Simulation summary

Calculations on a FePt4Ni3(1 0 0) slab (I4/mmm) (7.6 Å film) with r2SCAN meta-GGA yield a mean NN distance of 2.575 Å, a distance between the top and bottom atomic planes of the slab of 5.729 Å and a minimum interatomic distance of 2.550 Å.
Calculations on La5NO2SeS3 (Cm) with r2SCAN meta-GGA yield a formation energy from the elements of -2.82 eV/atom.
With SevenNet-0 (machine-learned potential), we obtain for NaSe (P6_3/mmc) a bulk modulus B_0 of 20 GPa.
Calculations on Hf2TiNbN4 (R3m) with MACE-MPA-0 (machine-learned potential) (remark: without LO-TO splitting) yield a maximum zone-center phonon frequency (no LO-TO splitting) of 499 cm-1.
With DFT (PBEsol), we obtain for MnFe6Co7 (P2/m) a formation energy from the elements of 0.04 eV/atom.
Calculations on Co substituting for Ga (4-fold site) in Ca2Ga2O5 (Ima2) (12.5% Co) with GW (G0W0 from r²SCAN) yield a calculated maximum gap around the Fermi energy of 2.093 eV and a calculated electronic gap between occupied and empty levels of 2.093 eV.
With DFT (PBEsol), we obtain for Sr3Ti2O6 (I4/mmm) a formation energy from the elements of -2.99 eV/atom.
Calculations on the Mg(Zn) defect in Ru2ZnAl3 (P4/mmm) (1 in 4) with r²SCAN+SOC yield an average DOS within approximately ±0.4 eV of the Fermi level of 0.301 states/eV per atom.
Calculations on the Cl(F) defect in SrMnF6 (R-3m) (1 in 24) with r2SCAN meta-GGA yield a total spin moment per cell of 12 Bohr magnetons and a maximum local spin moment of 2.580 Bohr magnetons.
Calculations on a BaSrMgPd(11-20) slab (R3m) (4.6 Å film) with HSE06 hybrid DFT (remark: doubtful: it includes the strain energy of another functional's geometry) yield a surface energy of 0.36 J/m^2.
With PBEsol+DMFT, we obtain for ordered MnGaAl0.5In0.5 (Amm2) a maximum dynamically screened moment of a d shell in the paramagnetic state of 1.482 Bohr magnetons, a largest instantaneous d-electron local moment of 2.387 Bohr magnetons and a ratio of the quasiparticle effective mass to the band mass of 3.291.
With PBEsol+DMFT, we obtain for a (001) thin film of WCr (about 12 Å thick) a calculated energy band gap of 0.00 eV.
Calculations on an ordered Sr0.5Ca0.5AuZn(11-20) slab (P-3m1) (4.5 Å film) with HSE06 hybrid DFT yield a calculated energy band gap of 0.00 eV.
With BEEF-vdW, we obtain for the neutral V(Hf) defect in ordered Hf0.5Zr0.5NbN2 (P3m1) (32-atom cell, from the pure elements) (remark: doubtful: it includes the strain energy of another functional's geometry) an E_f of 2.62 eV.
With r2SCAN meta-GGA, we obtain for Sb substituting for Si in Zr2Si (I4/mcm) (1 in 8) an average DOS within approximately ±0.4 eV of the Fermi level of 0.494 states/eV per atom.
Calculations on Ag substituting for Ni in SrCuNiP2 (I-4m2) (1 in 5) with mBEEF yield an average DOS within approximately ±0.4 eV of the Fermi level of 0.276 states/eV per atom.